Simulation summary

1. MgIrGe2 (Cmcm): r²SCAN Ir 5d partial density of states at the Fermi level per eV per Ir atom 0.28, Ge 4s partial density of states at the Fermi level per eV per Ge atom 0.035, Ge 4p partial density of states at the Fermi level per eV per Ge atom 0.23
2. YSc5Pt6 (Cmmm): r²SCAN Y 4d partial density of states at the Fermi level per eV per Y atom 0.49, Sc 3d partial density of states at the Fermi level per eV per Sc atom 0.54, Pt 5d partial density of states at the Fermi level per eV per Pt atom 0.23
3. Ti20Ge9Sb3 (Pm): r²SCAN Ti 3d partial density of states at the Fermi level per eV per Ti atom 0.99, Ge 4s partial density of states at the Fermi level per eV per Ge atom 0.007, Ge 4p partial density of states at the Fermi level per eV per Ge atom 0.068, Sb 5s partial density of states at the Fermi level per eV per Sb atom 0.005, Sb 5p partial density of states at the Fermi level per eV per Sb atom 0.053
4. Cu2InSn2 (C2/c): r²SCAN Cu 3d partial density of states at the Fermi level per eV per Cu atom 0.074, In 5s partial density of states at the Fermi level per eV per In atom 0.11, In 5p partial density of states at the Fermi level per eV per In atom 0.24, Sn 5s partial density of states at the Fermi level per eV per Sn atom 0.068, Sn 5p partial density of states at the Fermi level per eV per Sn atom 0.38
5. Y6PtAg5 (Cmmm): r²SCAN Y 4d partial density of states at the Fermi level per eV per Y atom 0.75, Pt 5d partial density of states at the Fermi level per eV per Pt atom 0.16, Ag 4d partial density of states at the Fermi level per eV per Ag atom 0.059
6. ScTi3S6 (P-1): r²SCAN Sc 3d partial density of states at the Fermi level per eV per Sc atom 0.18, Ti 3d partial density of states at the Fermi level per eV per Ti atom 0.47, S 3p partial density of states at the Fermi level per eV per S atom 0.033
7. Ce4NbO10 (R-3m): r2SCAN+U Ce 5d partial density of states at the Fermi level per eV per Ce atom 0.015, Ce 4f partial density of states at the Fermi level per eV per Ce atom 1.35, Nb 4d partial density of states at the Fermi level per eV per Nb atom 0.15, O 2p partial density of states at the Fermi level per eV per O atom 0.014
8. Ag3O (P-31m): r²SCAN Ag 4d partial density of states at the Fermi level per eV per Ag atom 0.064, O 2p partial density of states at the Fermi level per eV per O atom 0.24
9. Ti6GaSb (Pm-3): r²SCAN Ti 3d partial density of states at the Fermi level per eV per Ti atom 1.15, Ga 4s partial density of states at the Fermi level per eV per Ga atom 0.012, Ga 4p partial density of states at the Fermi level per eV per Ga atom 0.21, Sb 5s partial density of states at the Fermi level per eV per Sb atom 0.015, Sb 5p partial density of states at the Fermi level per eV per Sb atom 0.10
10. Y2CuSi (P21/m): r²SCAN Y 4d partial density of states at the Fermi level per eV per Y atom 0.76, Cu 3d partial density of states at the Fermi level per eV per Cu atom 0.068, Si 3p partial density of states at the Fermi level per eV per Si atom 0.15
11. LaIrAs2 (Cmcm): r²SCAN La 5d partial density of states at the Fermi level per eV per La atom 0.24, La 4f partial density of states at the Fermi level per eV per La atom 0.094, Ir 5d partial density of states at the Fermi level per eV per Ir atom 0.31, As 4s partial density of states at the Fermi level per eV per As atom 0.030, As 4p partial density of states at the Fermi level per eV per As atom 0.21
12. Mg4PdCu (I422): r²SCAN Pd 4d partial density of states at the Fermi level per eV per Pd atom 0.16, Cu 3d partial density of states at the Fermi level per eV per Cu atom 0.074
13. CaMg6Zr (P-6m2): r²SCAN Ca 3d partial density of states at the Fermi level per eV per Ca atom 1.00, Zr 4d partial density of states at the Fermi level per eV per Zr atom 2.45
14. MgZn2-type LuRe2: r²SCAN Lu 5d partial density of states at the Fermi level per eV per Lu atom 0.36, Lu 4f partial density of states at the Fermi level per eV per Lu atom 0.010, Re 5d partial density of states at the Fermi level per eV per Re atom 0.72
15. Ti6SiN4 (Cmcm): r²SCAN Ti 3d partial density of states at the Fermi level per eV per Ti atom 0.86, Si 3p partial density of states at the Fermi level per eV per Si atom 0.18, N 2p partial density of states at the Fermi level per eV per N atom 0.099
16. MgZrPt2 (Fm-3m): r²SCAN Zr 4d partial density of states at the Fermi level per eV per Zr atom 0.78, Pt 5d partial density of states at the Fermi level per eV per Pt atom 0.30
17. CaNiGa (Pnma): r²SCAN Ca 3d partial density of states at the Fermi level per eV per Ca atom 0.33, Ni 3d partial density of states at the Fermi level per eV per Ni atom 0.47, Ga 4s partial density of states at the Fermi level per eV per Ga atom 0.031, Ga 4p partial density of states at the Fermi level per eV per Ga atom 0.60
18. CaPd3Si2 (Imma): r²SCAN Ca 3d partial density of states at the Fermi level per eV per Ca atom 0.40, Pd 4d partial density of states at the Fermi level per eV per Pd atom 0.19, Si 3p partial density of states at the Fermi level per eV per Si atom 0.32
19. Y7SiSe5 (Cmcm): r²SCAN Y 4d partial density of states at the Fermi level per eV per Y atom 0.76, Si 3p partial density of states at the Fermi level per eV per Si atom 0.073, Se 4p partial density of states at the Fermi level per eV per Se atom 0.061
20. CoNi12Ge3 (P4/mmm): r²SCAN Co 3d partial density of states at the Fermi level per eV per Co atom 0.62, Ni 3d partial density of states at the Fermi level per eV per Ni atom 0.70, Ge 4s partial density of states at the Fermi level per eV per Ge atom 0.018, Ge 4p partial density of states at the Fermi level per eV per Ge atom 0.11
21. Li3PrBi2 (P-3m1): r²SCAN Pr 5d partial density of states at the Fermi level per eV per Pr atom 0.10, Bi 6s partial density of states at the Fermi level per eV per Bi atom 0.00, Bi 6p partial density of states at the Fermi level per eV per Bi atom 0.020
22. Sr3In2Ga4 (C2/m): r²SCAN Sr 4d partial density of states at the Fermi level per eV per Sr atom 0.43, In 5s partial density of states at the Fermi level per eV per In atom 0.008, In 5p partial density of states at the Fermi level per eV per In atom 0.48, Ga 4s partial density of states at the Fermi level per eV per Ga atom 0.008, Ga 4p partial density of states at the Fermi level per eV per Ga atom 0.34
23. La5Ru2Pd (I4/mcm): r²SCAN La 5d partial density of states at the Fermi level per eV per La atom 0.71, La 4f partial density of states at the Fermi level per eV per La atom 0.068, Ru 4d partial density of states at the Fermi level per eV per Ru atom 0.25, Pd 4d partial density of states at the Fermi level per eV per Pd atom 0.10
24. Y5RuCu4 (P4/mmm): r²SCAN Y 4d partial density of states at the Fermi level per eV per Y atom 0.71, Ru 4d partial density of states at the Fermi level per eV per Ru atom 0.46, Cu 3d partial density of states at the Fermi level per eV per Cu atom 0.096